* Mg₂Hg₃ZnS₆ (No. 156), on the lattice of Cd2Hg3ZnS6: WC theoretical smallest direct gap 0.338 eV
* C₂H₆Br₅SeTa (No. 36), +0.8% biaxial strain in the (100) plane: PET-OMAD-S+D3(BJ) (machine-learned potential) volume 18.3 Å³ per atom